First-principles data

r2SCAN+rVV10 run on InAg2Au (I4/mmm, no. 139) finished: formation energy = -0.13 eV atom⁻¹
sX-LDA run on MgCN2 (R-3m, no. 166) finished: theoretical band gap E_g = 4.68 eV